Q: What does r2SCAN+rVV10 give for amorphous La40Ti32Ta28 oxide (remark: a learned potential made the glass; this method failed its lab check; its conductivities tend to be low)?
A: The Allen-Feldman thermal conductivity at 300 K is 0.725 W/(m K) and the thermal diffusivity at 300 K is 0.320 mm²/s.

Task: estimate the r2SCAN+rVV10 result for amorphous Zn58Ga22W20 oxide (remark: a learned potential made the glass; this method failed its lab check; its conductivities tend to be low).
Answer: Allen-Feldman thermal conductivity at 300 K 0.607 W/(m K) and thermal diffusivity at 300 K 0.252 mm²/s